Computed values

Crystal, Space group, Case, Functional, Remark, Result
Ag5Cu2 (100) surface, C2/m, 14.2 Å slab, DFT (LDA), -, density of states N(E) averaged over approximately EF ± 0.2 eV 0.282 states/eV per atom
Bi2MgZr6, P-62m, -, DFT (r2SCAN), -, density of states N(E) averaged over approximately EF ± 0.2 eV 0.608 states/eV per atom
NbTaW2 (110) surface, Fm-3m, 4.5 Å slab, DFT (r2SCAN), -, density of states N(E) averaged over approximately EF ± 0.2 eV 1.232 states/eV per atom
Hf3Si2 (101) surface, P4/mbm, 8.0 Å slab, GAM, -, density of states N(E) averaged over approximately EF ± 0.2 eV 0.784 states/eV per atom
CuGaPt2 (100) surface, I4/mmm, 6.0 Å slab, DFT (LDA), -, density of states N(E) averaged over approximately EF ± 0.2 eV 0.387 states/eV per atom
Cu4La3Ru2 (110) surface, C2/m, 7.8 Å slab, r2SCAN+SOC, -, density of states N(E) averaged over approximately EF ± 0.2 eV 0.409 states/eV per atom
Mg4PdZn2 (0001) surface, R-3m, 14.4 Å slab, HISS, -, density of states N(E) averaged over approximately EF ± 0.2 eV 0.307 states/eV per atom
Pt2Si2Zn (110) surface, C2/m, 12.4 Å slab, hybrid DFT (HSE06), -, density of states N(E) averaged over approximately EF ± 0.2 eV 0.195 states/eV per atom
Ag2CaZn2 (100) surface, I4/mmm, 8.2 Å slab, DFT (r2SCAN), doubtful, density of states N(E) averaged over approximately EF ± 0.2 eV 0.449 states/eV per atom
Ta2NbWC4, P4mm, "(110) surface, 4.4 Å film", DFT-PBEsol, -, density of states N(E) averaged over approximately EF ± 0.2 eV 0.413 states/eV per atom
CuInNi2 (100) surface, I-4m2, 9.3 Å slab, BLYP, -, density of states N(E) averaged over approximately EF ± 0.2 eV 0.714 states/eV per atom
Ti4C2SbP, P-6m2, -, DFT (r2SCAN), -, density of states N(E) averaged over approximately EF ± 0.2 eV 0.480 states/eV per atom
BaBiIn3 (100) surface, I4mm, 9.8 Å slab, DFT (LDA), "doubtful: the cells may differ in a second way, such as a distortion that only some of them made, so their differences needn't come from the stated change", density of states N(E) averaged over approximately EF ± 0.2 eV 0.450 states/eV per atom
MoNb2W, P4/mmm, -, hybrid DFT (HSE06), -, density of states N(E) averaged over approximately EF ± 0.2 eV 0.528 states/eV per atom; average Fermi velocity 8.345 10⁵ m/s
AsCoNi (10-10) surface, P-62m, 15.6 Å slab, DFT-PBEsol, -, density of states N(E) averaged over approximately EF ± 0.2 eV 0.865 states/eV per atom
In2PdZr (110) surface, P4/mmm, 4.5 Å slab, hybrid DFT (HSE06), -, density of states N(E) averaged over approximately EF ± 0.2 eV 0.781 states/eV per atom
BaSr2Zn (110) surface, P4mm, 8.5 Å slab, vdW-DF-cx, doubtful, density of states N(E) averaged over approximately EF ± 0.2 eV 0.976 states/eV per atom
Ti3Fe2Ga, P4/mmm, "(101) surface, 8.3 Å film", DFT (r2SCAN), -, density of states N(E) averaged over approximately EF ± 0.2 eV 0.598 states/eV per atom
HfN4NbZr2 (11-20) surface, R-3m, 4.8 Å slab, r2SCAN+SOC, -, density of states N(E) averaged over approximately EF ± 0.2 eV 0.624 states/eV per atom
AgCuLa (110) surface, C2/m, 7.7 Å slab, DFT-PBEsol, -, density of states N(E) averaged over approximately EF ± 0.2 eV 0.775 states/eV per atom
IrPt2S6, C2/m, -, HSE06+D3(BJ), -, density of states N(E) averaged over approximately EF ± 0.2 eV 0.261 states/eV per atom
CuRh2W, -, "(100) film, ~8 Å thick ({110} of the parent tetragonal lattice), outermost Cu replaced by Ag", DFT (LDA), -, density of states N(E) averaged over approximately EF ± 0.2 eV 1.010 states/eV per atom
CoAl3, P-3m1, -, BLYP, -, density of states N(E) averaged over approximately EF ± 0.2 eV 0.585 states/eV per atom; average Fermi velocity 4.229 10⁵ m/s; spin polarisation near the Fermi level -16.75 %; maximum local spin moment 0.487 μB
GeSbY2 (001) surface, Cmcm, 6.1 Å slab, DFT (LDA), -, density of states N(E) averaged over approximately EF ± 0.2 eV 0.649 states/eV per atom